DFT results

formula	case	functional	remark	E(pre-reaction complex) − E(surface) − E(gas-phase reactant) [eV]
Si(100)-(2×1) with one Si–NH2 and one Si–H on every dimer (same-side NH2 ordering along the row)	reaction N-H* + MgCp2 → N-Mg(C5H5)* + CpH (first ligand exchange), calculated in a cell of 1.18 square nanometers	RPBE//r2SCAN+rVV10	not checked against measurements; a ligand has slipped in that state	0.40